Relaxed structures from a DFT study of these cases:
- a 2-atom Ni cluster on bare Si(100), with buckled dimers (p(2×2))
- a single Ni adatom on bare Si(100), with buckled dimers (p(2×2))
- a 3-atom Ni cluster on bare Si(100), with buckled dimers (p(2×2))
- a 4-atom Ni cluster on bare Si(100), with buckled dimers (p(2×2))
- a 5-atom Ni cluster on bare Si(100), with buckled dimers (p(2×2))
- a 6-atom Ni cluster on bare Si(100), with buckled dimers (p(2×2))

They can include metastable forms and reference structures, such as a clean host or a free molecule. Learned potentials proposed many of the starting structures, and made any amorphous part.

A slab (H16Ni6Si56, net moment 2 μB), relaxed in r2SCAN+rVV10 with the first 32 atoms held:
78
Lattice="10.8715 0 0 0 10.8715 0 0 0 27.7" pbc="T T F"
H 0.814 0.798 2.007
H 6.227 0.815 2
H 1.92 1.904 2.007
H 7.338 1.927 2
H 3.515 3.532 2.007
H 8.969 3.509 2
H 4.622 4.638 2.007
H 10.08 4.621 2
H 6.25 6.233 2.007
H 0.791 6.251 2
H 7.356 7.34 2.007
H 1.903 7.362 2
H 3.533 8.945 2
H 8.951 8.968 2.007
H 4.644 10.056 2
H 10.057 10.074 2.007
Si 0 0 2.928
Si 5.436 0 2.928
Si 2.718 2.718 2.928
Si 8.154 2.718 2.928
Si 0 5.436 2.928
Si 5.436 5.436 2.928
Si 2.718 8.154 2.928
Si 8.154 8.154 2.928
Si 4.077 1.359 4.287
Si 9.513 1.359 4.287
Si 1.359 4.077 4.287
Si 6.795 4.077 4.287
Si 4.077 6.795 4.287
Si 9.513 6.795 4.287
Si 1.359 9.513 4.287
Si 6.795 9.513 4.287
Si 8.14 0.05 5.634
Si 8.158 5.422 5.623
Si 0.03 8.136 5.628
Si 5.372 8.187 5.635
Si 5.49 2.684 5.662
Si 10.869 2.723 5.657
Si 2.716 5.429 5.667
Si 2.736 10.831 5.659
Si 1.379 1.344 6.946
Si 4.122 4.064 6.944
Si 6.717 6.766 6.879
Si 9.563 9.581 6.881
Si 9.478 4.038 7.031
Si 6.837 1.349 7.132
Si 1.381 6.799 7.053
Si 4.063 9.492 7.132
Si 8.011 8.306 8.027
Si 2.881 2.574 8.23
Si 5.535 5.333 8.313
Si 0.086 10.824 8.322
Si 0.046 5.316 8.546
Si 5.448 10.86 8.519
Si 8.242 2.601 8.627
Si 2.856 8.025 8.609
Ni 8.643 4.893 8.983
Ni 0.578 7.495 9.076
Si 9.225 7.049 9.445
Si 1.522 3.777 9.615
Si 4.226 1.498 9.843
Si 6.841 9.401 9.766
Si 1.374 9.499 9.831
Si 9.729 1.209 9.92
Si 6.713 4.039 9.89
Si 4.238 6.527 9.908
Ni 10.224 3.477 10.1
Ni 2.043 5.936 10.147
Si 2.179 0.655 10.551
Si 8.941 9.989 10.567
Si 6.298 7.312 10.684
Ni 10.417 5.96 10.928
Si 8.026 5.735 11.149
Si 10.536 8.324 11.127
Si 3.39 4.588 11.296
Si 0.586 2.089 11.417
Si 5.216 3.012 11.408
Ni 1.235 4.204 11.746

A slab (H16Ni6Si56, net moment 2 μB), relaxed in r2SCAN+rVV10 with the first 32 atoms held:
78
Lattice="10.8715 0 0 0 10.8715 0 0 0 27.7" pbc="T T F"
H 0.814 0.798 2.007
H 6.227 0.815 2
H 1.92 1.904 2.007
H 7.338 1.927 2
H 3.515 3.532 2.007
H 8.969 3.509 2
H 4.622 4.638 2.007
H 10.08 4.621 2
H 6.25 6.233 2.007
H 0.791 6.251 2
H 7.356 7.34 2.007
H 1.903 7.362 2
H 3.533 8.945 2
H 8.951 8.968 2.007
H 4.644 10.056 2
H 10.057 10.074 2.007
Si 0 0 2.928
Si 5.436 0 2.928
Si 2.718 2.718 2.928
Si 8.154 2.718 2.928
Si 0 5.436 2.928
Si 5.436 5.436 2.928
Si 2.718 8.154 2.928
Si 8.154 8.154 2.928
Si 4.077 1.359 4.287
Si 9.513 1.359 4.287
Si 1.359 4.077 4.287
Si 6.795 4.077 4.287
Si 4.077 6.795 4.287
Si 9.513 6.795 4.287
Si 1.359 9.513 4.287
Si 6.795 9.513 4.287
Si 8.118 0.056 5.633
Si 0.01 2.701 5.649
Si 8.151 5.411 5.629
Si 0.036 8.153 5.626
Si 5.403 8.161 5.641
Si 5.455 2.719 5.691
Si 2.715 5.437 5.653
Si 2.76 10.826 5.665
Si 1.37 1.31 6.944
Si 6.735 6.751 6.924
Si 9.54 9.577 6.86
Si 9.42 3.961 6.987
Si 4.047 4.073 7.016
Si 1.403 6.819 7.022
Si 6.792 1.353 7.124
Si 4.113 9.487 7.118
Si 8.071 8.27 8.059
Si 2.746 2.599 8.306
Si 0.035 5.327 8.284
Si 0.07 10.786 8.276
Si 5.441 5.443 8.407
Si 8.217 2.545 8.61
Si 5.474 10.845 8.56
Ni 3.069 5.742 8.664
Si 2.949 8.125 8.665
Ni 8.86 4.724 9.075
Ni 0.962 7.154 9.277
Si 9.433 6.994 9.351
Si 1.553 4.157 9.603
Si 6.803 4.099 9.844
Si 6.992 9.436 9.769
Si 1.324 9.493 9.771
Si 9.768 1.201 9.857
Si 3.939 1.254 9.852
Si 4.384 6.872 10.125
Ni 10.337 3.357 10.441
Si 4.816 3.269 10.643
Si 9.124 9.928 10.651
Ni 10.403 5.741 10.893
Si 6.469 7.468 10.926
Si 3.298 5.015 11.095
Si 8.116 5.711 11.087
Si 10.644 8.16 11.107
Si 0.959 1.963 11.167
Si 2.409 0.11 11.298
Ni 1.373 4.087 11.768

A slab (H16Ni6Si56), relaxed in r2SCAN+rVV10 with the first 32 atoms held:
78
Lattice="10.8715 0 0 0 10.8715 0 0 0 27.7" pbc="T T F"
H 0.814 0.798 2.007
H 6.227 0.815 2
H 1.92 1.904 2.007
H 7.338 1.927 2
H 3.515 3.532 2.007
H 8.969 3.509 2
H 4.622 4.638 2.007
H 10.08 4.621 2
H 6.25 6.233 2.007
H 0.791 6.251 2
H 7.356 7.34 2.007
H 1.903 7.362 2
H 3.533 8.945 2
H 8.951 8.968 2.007
H 4.644 10.056 2
H 10.057 10.074 2.007
Si 0 0 2.928
Si 5.436 0 2.928
Si 2.718 2.718 2.928
Si 8.154 2.718 2.928
Si 0 5.436 2.928
Si 5.436 5.436 2.928
Si 2.718 8.154 2.928
Si 8.154 8.154 2.928
Si 4.077 1.359 4.287
Si 9.513 1.359 4.287
Si 1.359 4.077 4.287
Si 6.795 4.077 4.287
Si 4.077 6.795 4.287
Si 9.513 6.795 4.287
Si 1.359 9.513 4.287
Si 6.795 9.513 4.287
Si 8.135 0.04 5.633
Si 10.852 2.707 5.636
Si 2.75 5.432 5.634
Si 8.132 5.409 5.647
Si 0.024 8.166 5.612
Si 5.404 8.169 5.633
Si 5.475 2.694 5.685
Si 2.724 10.857 5.709
Si 6.716 6.753 6.929
Si 1.496 6.908 6.945
Si 9.53 9.564 6.892
Si 1.343 1.404 7.001
Si 9.413 3.958 7.012
Si 4.092 4.078 6.982
Si 6.834 1.338 7.125
Si 4.117 9.509 7.095
Si 0.099 5.37 7.994
Si 8.108 8.186 8.11
Si 2.75 2.75 8.362
Si 5.472 5.371 8.394
Si 0.009 10.805 8.361
Si 5.472 10.837 8.532
Si 2.909 8.1 8.555
Si 8.173 2.574 8.681
Ni 0.647 2.078 9.293
Ni 1.628 4.426 9.345
Si 9.476 6.789 9.305
Ni 0.954 7.042 9.252
Ni 9.611 4.3 9.408
Si 1.324 9.407 9.729
Si 4.136 1.462 9.793
Si 6.889 9.355 9.755
Si 6.745 4.03 9.875
Si 9.541 1.143 10.046
Si 4.133 6.641 10.012
Si 9.062 9.801 10.512
Si 2.063 0.628 10.56
Si 6.358 7.234 10.566
Si 3.437 4.413 10.693
Si 8.045 5.672 11.027
Si 10.682 8.166 11.12
Si 0.5 4.018 11.152
Ni 1.932 5.909 11.182
Ni 10.284 5.959 11.185
Si 5.16 2.958 11.334
Si 0.337 1.755 11.716

A slab (H16Ni6Si56), relaxed in r2SCAN+rVV10 with the first 32 atoms held:
78
Lattice="10.8715 0 0 0 10.8715 0 0 0 27.7" pbc="T T F"
H 0.814 0.798 2.007
H 6.227 0.815 2
H 1.92 1.904 2.007
H 7.338 1.927 2
H 3.515 3.532 2.007
H 8.969 3.509 2
H 4.622 4.638 2.007
H 10.08 4.621 2
H 6.25 6.233 2.007
H 0.791 6.251 2
H 7.356 7.34 2.007
H 1.903 7.362 2
H 3.533 8.945 2
H 8.951 8.968 2.007
H 4.644 10.056 2
H 10.057 10.074 2.007
Si 0 0 2.928
Si 5.436 0 2.928
Si 2.718 2.718 2.928
Si 8.154 2.718 2.928
Si 0 5.436 2.928
Si 5.436 5.436 2.928
Si 2.718 8.154 2.928
Si 8.154 8.154 2.928
Si 4.077 1.359 4.287
Si 9.513 1.359 4.287
Si 1.359 4.077 4.287
Si 6.795 4.077 4.287
Si 4.077 6.795 4.287
Si 9.513 6.795 4.287
Si 1.359 9.513 4.287
Si 6.795 9.513 4.287
Si 8.121 0.048 5.631
Si 0.005 2.699 5.641
Si 2.727 5.429 5.645
Si 8.156 5.404 5.62
Si 0.04 8.152 5.619
Si 5.4 8.171 5.636
Si 5.448 2.723 5.688
Si 2.75 10.838 5.675
Si 6.748 6.761 6.9
Si 9.563 9.585 6.866
Si 1.372 1.345 6.966
Si 9.395 3.926 6.983
Si 4.046 4.079 7.032
Si 1.412 6.808 7.006
Si 6.771 1.337 7.108
Si 4.108 9.488 7.128
Si 8.101 8.252 8.047
Si 0 5.347 8.203
Si 0.086 10.797 8.297
Si 2.694 2.676 8.351
Si 5.489 5.456 8.392
Si 8.193 2.502 8.593
Si 5.438 10.868 8.565
Ni 3.188 5.728 8.712
Si 2.984 8.095 8.681
Ni 8.973 4.583 9.17
Ni 1.014 7.1 9.269
Si 9.407 6.932 9.359
Si 1.526 4.306 9.67
Si 7.048 9.482 9.749
Si 6.787 4.087 9.806
Si 1.341 9.473 9.774
Si 9.799 1.245 9.89
Si 3.927 1.339 9.867
Si 4.43 6.891 10.196
Ni 10.435 3.291 10.635
Si 6.688 7.3 10.556
Si 9.204 9.922 10.611
Ni 10.469 5.713 10.866
Si 4.989 3.14 10.968
Si 3.437 4.944 11.062
Si 10.669 8.128 11.089
Si 8.175 5.579 11.158
Si 2.491 0.058 11.313
Si 1.089 1.921 11.279
Ni 1.54 4.051 11.831

A slab (H16Ni6Si56, net moment 1 μB), relaxed in r2SCAN+rVV10 with the first 32 atoms held:
78
Lattice="10.8715 0 0 0 10.8715 0 0 0 27.7" pbc="T T F"
H 0.814 0.798 2.007
H 6.227 0.815 2
H 1.92 1.904 2.007
H 7.338 1.927 2
H 3.515 3.532 2.007
H 8.969 3.509 2
H 4.622 4.638 2.007
H 10.08 4.621 2
H 6.25 6.233 2.007
H 0.791 6.251 2
H 7.356 7.34 2.007
H 1.903 7.362 2
H 3.533 8.945 2
H 8.951 8.968 2.007
H 4.644 10.056 2
H 10.057 10.074 2.007
Si 0 0 2.928
Si 5.436 0 2.928
Si 2.718 2.718 2.928
Si 8.154 2.718 2.928
Si 0 5.436 2.928
Si 5.436 5.436 2.928
Si 2.718 8.154 2.928
Si 8.154 8.154 2.928
Si 4.077 1.359 4.287
Si 9.513 1.359 4.287
Si 1.359 4.077 4.287
Si 6.795 4.077 4.287
Si 4.077 6.795 4.287
Si 9.513 6.795 4.287
Si 1.359 9.513 4.287
Si 6.795 9.513 4.287
Si 2.73 0.004 5.633
Si 5.472 2.666 5.624
Si 10.836 2.768 5.634
Si 8.178 5.421 5.639
Si 2.684 5.451 5.618
Si 10.866 8.156 5.649
Si 5.448 8.182 5.669
Si 8.121 10.858 5.685
Si 4.065 4.038 6.845
Si 1.353 1.404 6.893
Si 1.314 6.78 7.027
Si 6.867 6.818 6.955
Si 9.488 9.462 7.016
Si 6.787 1.361 7.12
Si 9.471 4.066 7.092
Si 4.141 9.621 7.058
Si 5.495 5.334 8.103
Si 10.79 0.131 8.181
Si 2.717 2.748 8.218
Si 2.811 8.142 8.258
Si 8.188 8.009 8.52
Si 5.498 0.035 8.62
Si 8.127 2.716 8.556
Si 10.694 5.446 8.562
Ni 10.481 7.82 8.795
Ni 1.76 6.433 9.356
Si 4.195 6.643 9.446
Si 1.17 9.541 9.431
Ni 3.404 10.027 9.471
Si 1.446 4.066 9.669
Si 9.547 1.268 9.822
Si 3.952 1.494 9.78
Si 6.709 4.225 9.776
Si 6.854 9.401 9.899
Si 9.731 6.531 10.513
Si 4.547 3.667 10.612
Si 7.362 6.364 10.56
Si 0.558 2.232 10.841
Si 2.166 0.531 11.029
Si 10.508 8.762 11.113
Si 8.685 10.324 11.075
Si 2.893 5.295 11.167
Ni 3.338 7.493 11.239
Si 5.585 7.813 11.156
Ni 1.78 9.298 11.521
Ni 0.907 6.948 11.551

A slab (H16Ni6Si56), relaxed in r2SCAN+rVV10 with the first 32 atoms held:
78
Lattice="10.8715 0 0 0 10.8715 0 0 0 27.7" pbc="T T F"
H 0.814 0.798 2.007
H 6.227 0.815 2
H 1.92 1.904 2.007
H 7.338 1.927 2
H 3.515 3.532 2.007
H 8.969 3.509 2
H 4.622 4.638 2.007
H 10.08 4.621 2
H 6.25 6.233 2.007
H 0.791 6.251 2
H 7.356 7.34 2.007
H 1.903 7.362 2
H 3.533 8.945 2
H 8.951 8.968 2.007
H 4.644 10.056 2
H 10.057 10.074 2.007
Si 0 0 2.928
Si 5.436 0 2.928
Si 2.718 2.718 2.928
Si 8.154 2.718 2.928
Si 0 5.436 2.928
Si 5.436 5.436 2.928
Si 2.718 8.154 2.928
Si 8.154 8.154 2.928
Si 4.077 1.359 4.287
Si 9.513 1.359 4.287
Si 1.359 4.077 4.287
Si 6.795 4.077 4.287
Si 4.077 6.795 4.287
Si 9.513 6.795 4.287
Si 1.359 9.513 4.287
Si 6.795 9.513 4.287
Si 8.13 0.038 5.604
Si 0.03 8.12 5.618
Si 5.4 8.16 5.618
Si 2.725 10.857 5.626
Si 5.512 2.674 5.665
Si 10.865 2.745 5.678
Si 8.187 5.389 5.674
Si 2.688 5.462 5.669
Si 9.517 9.536 6.832
Si 1.388 1.362 6.936
Si 4.08 4.027 6.891
Si 6.678 6.709 6.902
Si 4.109 9.541 7.023
Si 6.846 1.329 7.108
Si 1.387 6.864 7.1
Si 9.565 4.081 7.16
Si 8.091 8.171 8.042
Si 10.865 10.845 8.19
Si 2.954 2.471 8.265
Si 5.534 10.745 8.449
Si 5.439 5.429 8.481
Si 2.824 8.251 8.491
Si 8.236 2.566 8.559
Ni 3.162 4.878 8.75
Si 0.471 4.942 8.811
Si 9.524 6.844 9.206
Ni 0.875 7.096 9.279
Ni 9.161 4.566 9.377
Si 6.708 9.153 9.706
Si 1.296 9.637 9.684
Si 9.536 1.03 9.8
Si 4.33 1.329 9.808
Si 6.788 4.013 9.827
Ni 1.484 3.089 9.856
Si 3.631 6.692 10.118
Si 5.969 7.026 10.343
Si 8.839 9.735 10.354
Si 2.111 0.905 10.467
Si 3.406 3.881 10.766
Ni 1.86 5.421 10.776
Si 7.922 5.763 10.992
Si 10.607 8.359 11.007
Ni 10.144 6.146 11.175
Si 5.397 2.772 11.344
Si 0.058 4.104 11.324
Si 0.192 1.795 11.485

A slab (H16Ni6Si56, net moment 1 μB), relaxed in r2SCAN+rVV10 with the first 32 atoms held:
78
Lattice="10.8715 0 0 0 10.8715 0 0 0 27.7" pbc="T T F"
H 0.814 0.798 2.007
H 6.227 0.815 2
H 1.92 1.904 2.007
H 7.338 1.927 2
H 3.515 3.532 2.007
H 8.969 3.509 2
H 4.622 4.638 2.007
H 10.08 4.621 2
H 6.25 6.233 2.007
H 0.791 6.251 2
H 7.356 7.34 2.007
H 1.903 7.362 2
H 3.533 8.945 2
H 8.951 8.968 2.007
H 4.644 10.056 2
H 10.057 10.074 2.007
Si 0 0 2.928
Si 5.436 0 2.928
Si 2.718 2.718 2.928
Si 8.154 2.718 2.928
Si 0 5.436 2.928
Si 5.436 5.436 2.928
Si 2.718 8.154 2.928
Si 8.154 8.154 2.928
Si 4.077 1.359 4.287
Si 9.513 1.359 4.287
Si 1.359 4.077 4.287
Si 6.795 4.077 4.287
Si 4.077 6.795 4.287
Si 9.513 6.795 4.287
Si 1.359 9.513 4.287
Si 6.795 9.513 4.287
Si 8.138 0.051 5.635
Si 8.162 5.42 5.621
Si 0.02 8.147 5.626
Si 5.377 8.183 5.638
Si 0.005 2.716 5.662
Si 5.492 2.679 5.66
Si 2.714 5.434 5.663
Si 2.752 10.814 5.655
Si 1.385 1.315 6.935
Si 4.117 4.06 6.935
Si 6.728 6.766 6.88
Si 9.555 9.585 6.893
Si 9.482 4.044 7.037
Si 1.372 6.811 7.045
Si 6.834 1.347 7.145
Si 4.073 9.481 7.154
Si 7.976 8.338 8.022
Si 2.882 2.554 8.206
Si 5.507 5.349 8.29
Si 0.076 10.845 8.321
Si 0.053 5.34 8.555
Si 2.837 8.035 8.648
Si 5.472 10.842 8.571
Si 8.243 2.601 8.653
Ni 8.698 4.879 9.015
Ni 0.557 7.528 9.056
Si 9.197 7.09 9.434
Si 1.475 3.725 9.566
Si 6.913 9.409 9.804
Si 1.342 9.518 9.846
Si 9.735 1.173 9.932
Si 4.181 1.482 9.853
Si 6.705 4.072 9.852
Si 4.297 6.566 9.907
Ni 2.07 5.926 9.966
Ni 10.209 3.418 10.142
Si 2.116 0.684 10.607
Ni 10.381 5.934 10.875
Si 6.306 7.383 10.86
Si 8.888 10.059 10.91
Si 3.425 4.566 11.068
Si 8.026 5.75 11.137
Si 10.52 8.298 11.139
Si 5.193 3.042 11.372
Si 0.568 2.132 11.537
Ni 1.29 4.26 11.658

A slab (H16Ni6Si56, net moment 1 μB), relaxed in r2SCAN+rVV10 with the first 32 atoms held:
78
Lattice="10.8715 0 0 0 10.8715 0 0 0 27.7" pbc="T T F"
H 0.814 0.798 2.007
H 6.227 0.815 2
H 1.92 1.904 2.007
H 7.338 1.927 2
H 3.515 3.532 2.007
H 8.969 3.509 2
H 4.622 4.638 2.007
H 10.08 4.621 2
H 6.25 6.233 2.007
H 0.791 6.251 2
H 7.356 7.34 2.007
H 1.903 7.362 2
H 3.533 8.945 2
H 8.951 8.968 2.007
H 4.644 10.056 2
H 10.057 10.074 2.007
Si 0 0 2.928
Si 5.436 0 2.928
Si 2.718 2.718 2.928
Si 8.154 2.718 2.928
Si 0 5.436 2.928
Si 5.436 5.436 2.928
Si 2.718 8.154 2.928
Si 8.154 8.154 2.928
Si 4.077 1.359 4.287
Si 9.513 1.359 4.287
Si 1.359 4.077 4.287
Si 6.795 4.077 4.287
Si 4.077 6.795 4.287
Si 9.513 6.795 4.287
Si 1.359 9.513 4.287
Si 6.795 9.513 4.287
Si 5.476 2.704 5.633
Si 10.845 2.714 5.628
Si 2.705 5.47 5.614
Si 10.848 8.184 5.639
Si 2.735 10.839 5.639
Si 8.139 0.035 5.671
Si 8.135 5.442 5.661
Si 5.428 8.146 5.678
Si 1.323 1.309 6.919
Si 4.121 4.121 6.884
Si 9.422 4.004 7.009
Si 6.803 6.794 7.038
Si 1.394 6.893 6.971
Si 9.513 9.547 6.994
Si 6.784 1.379 7.108
Si 4.073 9.506 7.08
Si 2.814 2.644 8.072
Si 10.709 5.542 8.324
Si 8.157 8.211 8.346
Si 10.842 0.036 8.36
Si 5.387 5.448 8.356
Si 5.428 10.859 8.479
Si 2.62 8.403 8.62
Si 7.933 2.774 8.667
Ni 1.822 6.311 9.079
Ni 10.019 3.547 9.162
Si 1.529 4.009 9.398
Si 3.974 1.422 9.677
Si 9.546 1.337 9.809
Si 4 6.776 9.77
Si 9.383 6.799 9.793
Si 6.933 9.598 9.822
Si 6.462 4.153 10.013
Si 1.188 9.76 10.034
Si 6.025 7.588 10.608
Ni 0.172 5.207 10.795
Ni 0.64 7.605 10.822
Si 2.052 0.995 11.004
Si 0.156 2.773 11.075
Si 4.513 3.209 11.076
Si 2.401 5.662 11.218
Si 7.537 5.936 11.171
Si 9.9 8.972 11.199
Si 8.396 10.752 11.337
Ni 2.29 3.425 11.466
Ni 9.403 6.894 11.951

A slab (H16Ni6Si56, net moment 2 μB), relaxed in r2SCAN+rVV10 with the first 32 atoms held:
78
Lattice="10.8715 0 0 0 10.8715 0 0 0 27.7" pbc="T T F"
H 0.814 0.798 2.007
H 6.227 0.815 2
H 1.92 1.904 2.007
H 7.338 1.927 2
H 3.515 3.532 2.007
H 8.969 3.509 2
H 4.622 4.638 2.007
H 10.08 4.621 2
H 6.25 6.233 2.007
H 0.791 6.251 2
H 7.356 7.34 2.007
H 1.903 7.362 2
H 3.533 8.945 2
H 8.951 8.968 2.007
H 4.644 10.056 2
H 10.057 10.074 2.007
Si 0 0 2.928
Si 5.436 0 2.928
Si 2.718 2.718 2.928
Si 8.154 2.718 2.928
Si 0 5.436 2.928
Si 5.436 5.436 2.928
Si 2.718 8.154 2.928
Si 8.154 8.154 2.928
Si 4.077 1.359 4.287
Si 9.513 1.359 4.287
Si 1.359 4.077 4.287
Si 6.795 4.077 4.287
Si 4.077 6.795 4.287
Si 9.513 6.795 4.287
Si 1.359 9.513 4.287
Si 6.795 9.513 4.287
Si 8.127 0.042 5.637
Si 8.158 5.405 5.634
Si 0.042 8.134 5.617
Si 5.397 8.183 5.648
Si 5.472 2.702 5.663
Si 10.849 2.724 5.666
Si 2.725 5.435 5.656
Si 2.73 10.846 5.659
Si 1.353 1.337 6.95
Si 6.749 6.76 6.894
Si 9.548 9.547 6.856
Si 4.101 4.071 6.957
Si 1.411 6.837 7.035
Si 6.8 1.355 7.117
Si 9.446 4.036 7.076
Si 4.1 9.545 7.115
Si 8.153 8.171 8.058
Si 2.809 2.611 8.235
Si 10.832 0.005 8.283
Si 0.136 5.281 8.334
Si 5.449 5.433 8.318
Si 2.839 8.154 8.534
Si 5.473 0.004 8.571
Si 8.123 2.603 8.635
Ni 0.874 7.25 9.276
Ni 9.03 4.613 9.361
Si 9.477 6.871 9.435
Si 1.489 3.893 9.607
Si 7.019 9.399 9.65
Si 1.22 9.515 9.741
Si 6.693 4.138 9.823
Si 9.614 1.235 9.887
Si 4.084 1.45 9.861
Si 4.114 6.679 9.86
Si 6.2 7.39 10.624
Si 2.062 0.614 10.679
Si 8.973 10.125 11.001
Si 4.863 3.32 11.112
Si 3.051 4.975 11.142
Si 7.872 5.722 11.144
Si 0.464 2.236 11.179
Ni 8.322 8.056 11.165
Si 10.708 8.206 11.214
Ni 10.024 6.068 11.466
Ni 1.488 6.62 11.634
Ni 0.928 4.341 11.662

A slab (H16Ni6Si56, net moment 2 μB), relaxed in r2SCAN+rVV10 with the first 32 atoms held:
78
Lattice="10.8715 0 0 0 10.8715 0 0 0 27.7" pbc="T T F"
H 0.814 0.798 2.007
H 6.227 0.815 2
H 1.92 1.904 2.007
H 7.338 1.927 2
H 3.515 3.532 2.007
H 8.969 3.509 2
H 4.622 4.638 2.007
H 10.08 4.621 2
H 6.25 6.233 2.007
H 0.791 6.251 2
H 7.356 7.34 2.007
H 1.903 7.362 2
H 3.533 8.945 2
H 8.951 8.968 2.007
H 4.644 10.056 2
H 10.057 10.074 2.007
Si 0 0 2.928
Si 5.436 0 2.928
Si 2.718 2.718 2.928
Si 8.154 2.718 2.928
Si 0 5.436 2.928
Si 5.436 5.436 2.928
Si 2.718 8.154 2.928
Si 8.154 8.154 2.928
Si 4.077 1.359 4.287
Si 9.513 1.359 4.287
Si 1.359 4.077 4.287
Si 6.795 4.077 4.287
Si 4.077 6.795 4.287
Si 9.513 6.795 4.287
Si 1.359 9.513 4.287
Si 6.795 9.513 4.287
Si 8.123 0.047 5.639
Si 5.493 2.688 5.626
Si 8.161 5.417 5.636
Si 0.045 8.128 5.638
Si 2.726 10.838 5.637
Si 10.831 2.743 5.667
Si 2.697 5.462 5.674
Si 5.381 8.193 5.652
Si 1.327 1.31 6.91
Si 4.153 4.093 6.88
Si 6.747 6.771 6.885
Si 9.531 9.539 6.856
Si 6.785 1.356 7.117
Si 9.445 4.075 7.104
Si 1.38 6.844 7.126
Si 4.065 9.549 7.124
Si 2.96 2.498 8.051
Si 8.089 8.221 8.064
Si 5.431 5.452 8.284
Si 10.823 10.859 8.284
Si 0.137 5.226 8.446
Si 5.456 -0.001 8.568
Si 8.102 2.696 8.579
Si 2.795 8.197 8.602
Si 1.72 3.791 9.395
Ni 0.82 7.204 9.431
Ni 8.992 4.736 9.546
Si 9.454 6.989 9.459
Si 6.924 9.397 9.674
Si 9.609 1.329 9.79
Si 4.077 1.463 9.835
Si 6.628 4.14 9.826
Si 4.237 6.752 9.823
Si 1.189 9.567 9.832
Si 1.967 0.803 10.635
Ni 0.513 4.762 10.864
Si 7.562 6.041 10.882
Si 8.78 10.348 10.922
Si 0.399 2.482 11.022
Si 4.699 3.418 11.037
Si 2.918 5.15 11.024
Si 5.909 7.764 11.213
Ni 8.264 8.271 11.227
Si 10.595 8.341 11.295
Ni 9.676 6.258 11.528
Ni 1.271 6.704 11.862

A slab (H16Ni6Si56, net moment 2 μB), relaxed in r2SCAN+rVV10 with the first 32 atoms held:
78
Lattice="10.8715 0 0 0 10.8715 0 0 0 27.7" pbc="T T F"
H 0.814 0.798 2.007
H 6.227 0.815 2
H 1.92 1.904 2.007
H 7.338 1.927 2
H 3.515 3.532 2.007
H 8.969 3.509 2
H 4.622 4.638 2.007
H 10.08 4.621 2
H 6.25 6.233 2.007
H 0.791 6.251 2
H 7.356 7.34 2.007
H 1.903 7.362 2
H 3.533 8.945 2
H 8.951 8.968 2.007
H 4.644 10.056 2
H 10.057 10.074 2.007
Si 0 0 2.928
Si 5.436 0 2.928
Si 2.718 2.718 2.928
Si 8.154 2.718 2.928
Si 0 5.436 2.928
Si 5.436 5.436 2.928
Si 2.718 8.154 2.928
Si 8.154 8.154 2.928
Si 4.077 1.359 4.287
Si 9.513 1.359 4.287
Si 1.359 4.077 4.287
Si 6.795 4.077 4.287
Si 4.077 6.795 4.287
Si 9.513 6.795 4.287
Si 1.359 9.513 4.287
Si 6.795 9.513 4.287
Si 2.712 5.432 5.623
Si 8.157 5.417 5.637
Si 5.444 8.157 5.637
Si 10.841 8.184 5.641
Si 8.129 0.024 5.668
Si 5.471 2.68 5.662
Si 10.862 2.733 5.664
Si 2.736 10.87 5.651
Si 4.075 4.046 6.94
Si 1.334 6.808 6.947
Si 1.372 1.369 6.983
Si 6.824 6.803 6.957
Si 4.121 9.524 7.019
Si 9.488 9.537 6.995
Si 6.819 1.369 7.131
Si 9.453 4.048 7.054
Si 5.451 5.402 8.225
Si 10.834 0.064 8.3
Si 2.745 2.719 8.322
Si 2.704 8.204 8.332
Si 8.124 8.18 8.348
Si 10.697 5.523 8.374
Si 5.484 10.823 8.49
Si 8.176 2.712 8.586
Ni 2.032 5.984 8.973
Si 4.166 6.803 9.541
Si 1.077 3.962 9.571
Si 1.395 9.663 9.591
Si 4.12 1.301 9.845
Si 6.664 4.126 9.804
Si 9.45 6.869 9.845
Si 9.678 1.351 9.889
Si 6.834 9.43 9.868
Ni 2.692 2.813 10.653
Si 7.363 6.178 10.67
Si 2.979 5.183 11.009
Si 10.546 8.642 11.01
Si 8.755 10.305 10.963
Si 2.284 0.426 11.123
Si 4.9 3.205 11.052
Ni 1.153 6.845 11.126
Si 5.697 7.776 11.165
Si 0.487 2.279 11.312
Ni 3.479 7.319 11.567
Ni 1.042 4.43 11.745
Ni 1.722 9.186 11.729
